formula	space group	theory	remark	result
GaIn₃N₃As	P3m1	r2SCAN meta-GGA	doubtful: the cell is unstable against strain in DFT	arithmetic mean of the Voigt and Reuss shear moduli 43.90 GPa; Young's modulus (Voigt–Reuss–Hill average) 116.1 GPa; c11 169.2 GPa; c12 76.43 GPa; c13 67.59 GPa; c33 221.6 GPa
MnFePtNi	Pmmm	PET-OMat-S (machine-learned potential)	-	arithmetic mean of the Voigt and Reuss shear moduli 71.02 GPa; Young's modulus (Voigt–Reuss–Hill average) 175.3 GPa